Computed values

product complex of the gas-phase ligand exchange Pt(CH3)3Cp + AlH3 → PtH(CH3)3 + AlH2Cp, spin-zero state | ωB97X-D3(BJ) | d(Pt–C) for the bond broken by the reaction: 2.51 Å | Mayer bond order for the platinum–carbon bond that undergoes cleavage in the reaction: 0.47 | d(Al–H) for the bond broken by the reaction: 3.67 Å | Mayer bond order for the aluminum–hydrogen bond that undergoes cleavage in the reaction: 0.00 | separation of the platinum and hydrogen atoms between which the reaction forms a bond: 1.54 Å | Mayer bond index of the Pt-H bond that the reaction creates: 0.85
InGaZnO$_{4}$ in P2/m, no. 10, $\mathrm{Cr_{Ga}}$ defect, ordered cation arrangement, most stable geometry at each charge q | r²SCAN (remark: not checked against measurements) | double donor level (2+/+) above E$_{v}$: 0.01 eV | pressure coefficient of ε(+2/+1) − E$_{V}$: -24 meV/GPa | pressure coefficient of E$_{C}$ − ε(+2/+1): 43 meV/GPa
hydroxylated w-ZnO(0001) with a bridging OH coverage of 5.6 nm⁻², surface O atom (bonded to H and Zn, and to Zn of the adsorbate; donating an H bond to O; 0.5 Å above the adsorbate-free surface's top heavy atom) beside the adsorbed product of the step O-ZnEt* + H2O → O-Zn(OH)* + C2H6 (earlier: ZnEt2 binds at O-H and loses Et as C2H6), at a coverage of 0.92/nm² | r2SCAN ΔSCF on r2SCAN+rVV10 geometries (remark: its lab check passed, but had no case like this; the slab has an unscreened polarization field; the slab's own field lowers the top's lines by roughly 0.2 eV against the substrate's; the product may have lower forms) | O 1s XPS peak position on a binding-energy scale zeroed at the adsorbate-free surface's vacuum level and calibrated with one measured line: 534.16 eV | ΔBE(O 1s) vs. the substrate peak: 0.89 eV | O 1s CLS in the initial-state approximation, relative to the substrate peak: -0.10 eV
acid–base equilibrium [CeCl(H2O)7]³⁺ ⇌ H⁺ + [CeCl(OH)(H2O)6]²⁺ in aqueous medium | ωB97M-V/C-PCM//B3LYP-D4 with no outer waters and a literature proton hydration energy (remark: the same calculation in ωB97M-V/SMD missed its lab check) | acidity constant pK_a at 25 °C: -18.4